Compound, Space group, Method, Remark, Result, measured
potassium hexafluoronickelate(IV) (K2NiF6), Fm-3m, CHGNet 0.3.0 (machine-learned potential), -, Hill shear modulus 10.33 GPa; aggregate Young's modulus Y (VRH) 26.97 GPa; elastic stiffness c11 36.69 GPa; elastic stiffness c12 16.21 GPa; elastic stiffness c44 10.40 GPa; Poisson's ratio from the Hill-averaged bulk and shear moduli 0.305, -
HfO8Si2Sn, P2, MACE-MPA-0+D3(BJ) (machine-learned potential), -, "Hill shear modulus 76.41 GPa; aggregate Young's modulus Y (VRH) 202.4 GPa; Poisson's ratio from the Hill-averaged bulk and shear moduli 0.324; polycrystalline longitudinal sound velocity 6.988 km/s; speed of sound (shear waves, polycrystal) 3.563 km/s; elastic-constant Debye temperature TD 533.4 K", -
Al3As3Ga2N2, Cm, MACE-MPA-0+D3(BJ) (machine-learned potential), doubtful: it relaxed to a cell whose proportions differ from the given one's by over 8%, Hill shear modulus 36.11 GPa; aggregate Young's modulus Y (VRH) 95.59 GPa, -
TaW3C2, P63/mmc, SevenNet-0 (machine-learned potential), -, Hill shear modulus 25.39 GPa; aggregate Young's modulus Y (VRH) 72.77 GPa; elastic stiffness c11 237.8 GPa; elastic stiffness c12 204.2 GPa; elastic stiffness c13 151.3 GPa; elastic stiffness c33 187.6 GPa, -
Hg2S3SeZn2, P3m1, Stillinger-Weber (force field), -, Hill shear modulus 25.31 GPa; aggregate Young's modulus Y (VRH) 68.58 GPa; elastic stiffness c11 114.8 GPa; elastic stiffness c12 60.74 GPa; elastic stiffness c13 59.22 GPa; elastic stiffness c33 120.8 GPa, -
AsGa4P2Sb, R3m, GGA-PBE, -, Hill shear modulus 37.03 GPa; aggregate Young's modulus Y (VRH) 92.37 GPa; elastic stiffness c11 113.0 GPa; elastic stiffness c12 39.99 GPa; elastic stiffness c13 28.23 GPa; elastic stiffness c33 129.0 GPa, -
C3GeSi3Sn, Pm, PET-MAD-S 1.6 (machine-learned potential), -, Hill shear modulus 55.66 GPa; aggregate Young's modulus Y (VRH) 140.3 GPa, -
h-boron nitride, P63/mmc, rev-vdW-DF2, -, Hill shear modulus 92.94 GPa; aggregate Young's modulus Y (VRH) 227.9 GPa; elastic stiffness c11 882.3 GPa; elastic stiffness c12 200.4 GPa; elastic stiffness c13 -2.79 GPa, "Young's modulus = 85.5 GPa (hexagonal, ceramic, 298 K, hot-pressed, parallel to pressing direction), C11 = 830 GPa (hexagonal, highly oriented pyrolytic), C12 = 150 GPa (hexagonal, pyrolytic); BN (cubic, F-43m): shear modulus = 409 GPa (isotropic average)"